Simulation summary

compound	symmetry	method	G [GPa]	Young's modulus (Y) [GPa]
high-temperature trivanadium pentoxide	C2/c, No. 15	r²SCAN	85	226
nickel tungstate (NiWO₄)	P2₁/c, No. 14	r²SCAN	95	245
CeHf3O8	P-1	r²SCAN	68	173
Sn₄As₃	R3m, No. 160	r²SCAN+rVV10	26	65